Mg3CdSn2O6 in Pm, neutral native magnesium interstitial, supercell of 24 atoms
functional: sX-LDA
theoretical largest spacing between adjacent energy levels near the Fermi level: 0.694 eV
theoretical gap between the highest occupied and lowest unoccupied levels: 0.694 eV

HfTi5C3N3 in P4mm, neutral carbon vacancy (site 3 of 3), supercell of 48 atoms
functional: HSE06 hybrid DFT
DOS near EF (about ±0.4 eV): 0.264 states/eV per atom

Ti2Mo6CN3 in C2, phosphorus dopant on a nitrogen site (next to 6 Mo), 1 out of 9
functional: r2SCAN meta-GGA
DOS near EF (about ±0.4 eV): 0.476 states/eV per atom

Au4Cu(001) surface in I4/mmm, 9.7 Å thin film
functional: DFT (PBEsol)
surface formation energy: 1.17 J/m²
experiment: Cu0.2Au0.8 (alloy): mean surface energy = 1.14 J/m² (1123 K)

V5InBC in Imm2
functional: r2SCAN meta-GGA
polycrystalline transverse sound velocity: 3.608 km/s
Debye characteristic temperature from elastic data: 518.9 K

V7Mo2(001) surface in C2/m, 8.5 Å thin film
functional: HSE06 hybrid DFT
E_vac − EF: 3.65 eV

Hf2Zr2Ni3As8 in P-4m2
functional: r2SCAN meta-GGA
ΔHf: -0.79 eV atom⁻¹

Ca2Y3LuO8 in Cm
functional: MACE-MPA-0 (machine-learned potential)
polycrystalline transverse sound velocity: 2.871 km/s
Debye characteristic temperature from elastic data: 395.9 K

RbKOsO2F4 in Cm
functional: rSCAN
remark: doubtful: it includes the strain energy of another functional's geometry
ΔHf: -2.21 eV atom⁻¹

Na3InCl6 in R-3
functional: PBEsol+SOC
theoretical largest spacing between adjacent energy levels near the Fermi level: 3.572 eV
theoretical gap between the highest occupied and lowest unoccupied levels: 3.572 eV

Ti4BN2 in Cmcm, neutral titanium vacancy (next to 3 N), 42-atom cell, chemical potentials of the pure elements
functional: PET-MAD-S 1.6 (machine-learned potential)
formation enthalpy: 3.76 eV

CaMnFeSi2 in I-4m2
functional: DFT (PBEsol)
C13: 86.86 GPa
C33: 178.1 GPa
C44: 78.16 GPa
largest single-site spin moment (m_max): 1.953 μ_B
Poisson's ratio (Voigt–Reuss–Hill average): 0.272